{"compound": "ScInN2", "space_group": "Pmn2_1", "system": "oxygen atom occupying a nitrogen lattice site (next to 1 In and 3 Sc), 1 out of 16", "method": "DFT-LDA", "remark": "doubtful: it includes the strain energy of another functional's geometry", "substitution energy E_sub [eV]": -2.50}
{"compound": "BaLiTeF (100)", "space_group": "P4/nmm", "system": "4.5 Å slab", "method": "rSCAN", "remark": "doubtful: it includes the strain energy of another functional's geometry", "surface energy [J/m^2]": 0.55}
{"compound": "TaNbC2 (100)", "space_group": "C2/m", "system": "17.8 Å slab", "method": "DFT (PBEsol)", "vacuum work function [eV]": 3.74}
{"compound": "monoclinic chromium trichloride", "method": "rSCAN", "largest single-site spin moment (m_max) [μB]": 2.774, "observed": "CrCl3 (hexagonal): ordered moment = 2.7 μB (for Cr, neutron diffraction)"}
{"compound": "Ca2N", "system": "(11-20) film, about 9 Å thick", "method": "rVV10", "vacuum work function [eV]": 2.64}
{"compound": "SrBaH4", "space_group": "P4/mmm", "system": "neutral hydrogen vacancy, calculated in a cell of 24 atoms", "method": "DFT (PBE)", "mean outward displacement of first-shell atoms from the defect site [Å]": -0.062, "largest displacement of a host atom [Å]": 0.327}
{"compound": "In2Ga2SbAs3", "space_group": "R3m", "system": "neutral gallium antisite on the arsenic site (next to 3 Ga and 1 In), vs. pure elements, 32 atoms/cell", "method": "vdW-DF-cx", "remark": "doubtful: it includes the strain energy of another functional's geometry", "energy of formation [eV]": 1.30}
{"compound": "cubic palladium diselenide (001)", "system": "12.5 Å slab", "method": "r2SCAN meta-GGA", "D(E) averaged from about 0.2 eV below to about 0.2 eV above EF [states/eV per atom]": 0.394}
{"compound": "Pb3ZrTi2O9", "space_group": "P4mm", "system": "neutral O vacancy (site 1 of 6), 30-atom cell", "method": "DFT (PBE)", "mean outward displacement of first-shell atoms from the defect site [Å]": 0.016, "largest displacement of a host atom [Å]": 0.210}
{"compound": "β-Si3N4", "space_group": "P63/m", "system": "(0001) surface, 4.4 Å film", "method": "HSE06@PBE", "calculated energy band gap [eV]": 2.68, "observed": "bulk Si3N4 (amorphous): band gap = 5.0 eV (stoichiometric)"}
{"compound": "CaSn", "space_group": "Cmcm", "method": "MACE-MPA-0 (machine-learned potential)", "mean atomic volume [Å^3/atom]": 30.7}
{"compound": "Cs2SbCl6", "space_group": "I4_1/amd", "method": "HSE06+D3(BJ)", "remark": "doubtful: the run may have ended in a false, metastable or unconverged electronic or spin state", "calculated widest DOS gap near the Fermi level EF [eV]": 2.804, "calculated energy separation between the highest filled and lowest empty states [eV]": 0.661}
{"compound": "InGaAl2N4 (010)", "space_group": "Cm", "system": "4.9 Å slab", "method": "DFT-LDA", "electron affinity (EA) [eV]": 4.58}
{"compound": "Na3Bi", "space_group": "Fm-3m", "system": "(110) surface, 10.7 Å film", "method": "DFT (PBE)", "vacuum work function [eV]": 3.32}
{"compound": "Li2ZnGe (110)", "space_group": "F-43m", "system": "6.5 Å slab", "method": "DFT-LDA", "calculated energy band gap [eV]": 0.00}
{"compound": "SnSSe", "system": "2D form, in-plane strain εxx = εyy = +2.4%", "method": "DFT (PBEsol)", "a-axis length [Å]": 3.814, "z_max − z_min of the atomic positions [Å]": 2.994}
{"compound": "chalcopyrite magnesium silicon nitride (110)", "system": "9.8 Å slab", "method": "PET-OMat-S+D3(BJ) (machine-learned potential)", "surface energy [J/m^2]": 2.54}
{"compound": "rh-indium sesquioxide (0001)", "system": "9.7 Å slab", "method": "revPBE+D3(BJ)", "remark": "doubtful: it includes the strain energy of another functional's geometry", "surface energy [J/m^2]": 1.53}
{"compound": "Zn2STe", "space_group": "R3m", "method": "DFT (PBEsol)", "formation enthalpy [eV/atom]": -0.53}
{"compound": "InGaPAs", "space_group": "I2_12_12_1", "method": "DFT (PBE)", "mean atomic volume [Å^3/atom]": 24.9}
{"compound": "CuPt-ordered Ga2AsSb", "space_group": "R3m", "method": "RPBE", "remark": "doubtful", "D(E) averaged from about 0.2 eV below to about 0.2 eV above EF [states/eV per atom]": 0.019}
{"compound": "B2 ScCu (110)", "system": "9.2 Å slab", "method": "SevenNet-l3i5 (machine-learned potential)", "surface energy [J/m^2]": 0.89}
{"compound": "La2ScInO6", "space_group": "P2_1/c", "method": "SevenNet-0 (machine-learned potential)", "formation enthalpy [eV/atom]": -3.07}
{"compound": "VTaTe4", "space_group": "P2/m", "method": "PBE+D3(BJ)", "net magnetic moment μ [μB per atom]": 0.23}